## La2 Ru3 Zn14 (R-3m)
r²SCAN results
theoretical density: 8.03 g/cm3
signed distance to the hull of all other phases (positive above): -8 meV per atom
cohesive energy (E$_{coh}$): 2.77 eV per atom
total DOS at the Fermi energy: 0.50 per eV per atom